Task: estimate the r²SCAN + SOC result for hole carriers in IrSbSe in Pca21 (remark: The undoped crystal's own electrons and holes change the coefficient by 10 μV/K or more up to 10¹⁸ per cm³ at 900 K, and the second set's often at heavier doping and lower temperature too. Those values hang on the gap, and on giving electrons and holes the same relaxation time. r2SCAN usually makes a gap too narrow. HSE06 gives these bands a gap of 1.55 eV).
Answer: Seebeck coefficient at 300 K (doping 1e+18 per cm³) 619 μV/K, Seebeck coefficient at 300 K (doping 1e+19 per cm³) 422 μV/K, Seebeck coefficient at 300 K (doping 1e+20 per cm³) 237 μV/K and Seebeck coefficient at 300 K (doping 1e+21 per cm³) 88 μV/K

Q: What does HSE06 + SOC give for electrons in the conduction band of CdHg2SeTe2 in Cmc21?
A: The Seebeck coefficient at 300 K (doping 1e+18 per cm³) is -102 μV/K and the Seebeck coefficient at 300 K (doping 1e+19 per cm³) is -37 μV/K.